Calculated properties

Task: estimate the r2SCAN on r2SCAN+rVV10 geometries result for a surface O atom (bonded to Si, and to Zr of the adsorbate; accepting an H bond from O; 0.6 Å below the adsorbate-free surface's top heavy atom; one of 2 alike) beside the adsorbed product of the step O-H* + O-Zr(C5H5)(NMe2)2* → (O)2Zr(C5H5)(NMe2)* + HNMe2 (earlier: ZrCp(NMe2)3 binds at O-H and loses NMe2 as HNMe2) on OH-terminated amorphous SiO2 (4.1 OH nm⁻²) (adsorption density 0.69 nm⁻²) (remark: one small patch, and a learned potential made the glass; the surface is metastable, as it has a lower form; the product may have lower forms).
Answer: Bader charge of O (ground state) -1.48 e, Bader charge of O (with the core hole, counting its charge) -0.85 e and range of the initial-state O 1s shifts over the like atoms (highest less lowest) 0.09 eV